First-principles data

ordered Cs₀.₅Rb₀.₅I [No. 166]
functional: r²SCAN
total magnetic moment per atom: 0.00 μB per atom

Li₃TlO₂ [No. 166]
functional: DD-r2SCANH with spin-orbit coupling
energy by which the lowest direct gap exceeds the band gap with the DD-r2SCANH functional: 0.28 eV

GaCrO₃ [No. 12]
functional: r2SCAN+U
maximum local moment m_max: 2.45 μB
μ_0M_s: 0.00 T
energy of the lowest non-ferromagnetic order relative to the ferromagnetic state: -1.6 meV per magnetic atom

Sr₂CaSnS₄ [No. 31]
functional: HSE06
calculated minimum direct band gap: 1.39 eV

SO₃ [No. 9]
functional: r2SCAN+rVV10
incompressibility: 21 GPa

Fe₆BC [No. 11]
functional: r²SCAN
maximum local moment m_max: 2.70 μB
μ_0M_s: 2.11 T
absolute spin polarisation at the Fermi level: 35 %
energy of the lowest non-ferromagnetic order relative to the ferromagnetic state: 70 meV per magnetic atom

La₁₃Rh₄Sb₉Se₄ [No. 146]
functional: PBEsol
formation energy: -1.32 eV/atom

ScReGa [P4/nmm]
functional: PBE
density: 9.47 g/cm3
E_coh: 5.13 eV/atom
density of states at the Fermi energy: 0.93 per eV per atom

ZnRu₂O₆ [No. 136]
functional: r²SCAN
formation energy: -1.19 eV/atom

TaIr5P [P4/mmm]
functional: r²SCAN
shear modulus: 169 GPa
E-modulus: 431 GPa

Mg2TiO4 [Pnma]
functional: HSE06
formation energy: -2.95 eV/atom
expt.: Mg2TiO4 (Fd-3m): formation enthalpy -2164 kJ/mol (298 K)

Be₄Cr₃N₇ [No. 146]
functional: r²SCAN
total magnetic moment per atom: 0.36 μB per atom